Simulation summary

1. Ca1 Mg2 Pt1 [Cmcm, orthorhombic]: DFT (r2SCAN) V/N 22.7 Å³ per atom
2. Al4 Pd1 Pt5 Sr2 [Cmmm, orthorhombic]: DFT (r2SCAN) incompressibility 134 GPa
3. Ge1 Mn1 Zr1 [P-62m, hexagonal], ferromagnetic alignment: DFT (PBEsol) V/N 16.0 Å³ per atom
4. Ba1 Ni1 Pb2 [Cmcm, orthorhombic]: HISS theoretical bandgap 0.00 eV